formula, symmetry, case, functional, result
magnesium aluminate spinel, -, substitutional Ti on the Al site, HSE06, nearest-neighbor Ti-O distance (charge state +1) 1.94 angstrom; displacement of Ti from the lattice site in charge state +1 0.00 angstrom; nearest-neighbor Ti-O distance (charge state 0) 1.99 angstrom; displacement of Ti from the lattice site in charge state 0 0.00 angstrom; nearest-neighbor Ti-O distance (charge state -1) 2.11 angstrom; displacement of Ti from the lattice site in charge state -1 0.00 angstrom
dysprosium oxide (Dy2O3), Ia-3, Ti interstitial, DD-RSH-CAM, nearest-neighbor Ti-O distance (charge state +4) 1.79 angstrom; nearest-neighbor Ti-O distance (charge state +3) 1.98 angstrom; nearest-neighbor Ti-O distance (charge state +2) 2.17 angstrom; nearest-neighbor Ti-O distance (charge state +1) 2.25 angstrom; nearest-neighbor Ti-O distance (charge state 0) 2.20 angstrom; nearest-neighbor Ti-O distance (charge state -2) 2.16 angstrom